Calculated properties

According to r²SCAN, Ga(NH3)H3 (space group R3m) has a principal component of the electric field gradient at the gallium nucleus of 16.76 10²¹ V/m², a gallium quadrupole asymmetry parameter of 0.00, a ⁶⁹Ga NQR frequency of 34.66 MHz and a Ga-69 QCC of 69.31 MHz.